## Cu 5-atom cluster supported on TiN(111) with a complete O layer occupying the next layer of N sites, unreacted with the surface
RPBE results
remark: the same calculation in r2SCAN+rVV10 missed its lab check; an idealized termination; the flat form isn't level
energy of the heaped or upright form less the flat-lying form: -0.34 eV